| formula | space group | functional | calculated bandgap energy [eV] |
|---|---|---|---|
| rhombohedral Cs8AuTl6In5 | R-3c | HSE | 0.92 |